Calculated properties

Crystal & Case & Theory & Ionization energy [eV] \\
\hline
indium monoselenide (InSe) & 2D form & PBEsol & 6.01 \\
InGaSe$_2$ & 2D form, under an in-plane biaxial strain of +4% & HSE06 & 6.28 \\